At the r²SCAN level, an In atom (bonded to 5 O; 3.30 Å from the defect) at an O vacancy holding two H (charge 0; as two H on metals; the missing O was bonded to 2 In, 1 Ga and 1 Zn; nearest metals Zn at 2.0 Å, Ga at 2.4 Å, In at 2.5 Å, In at 2.5 Å and Ga at 3.3 Å) in low-density amorphous InGaZnO4 (4.75 g/cm³) (remark: not checked against measurements; a learned potential made the glass; with the core hole its sign may differ) shows an initial-state In 1s binding energy relative to the average for indium in the defect-free film of -0.25 eV and a change in the atom's initial-state In 1s binding energy on introducing the defect of 0.01 eV.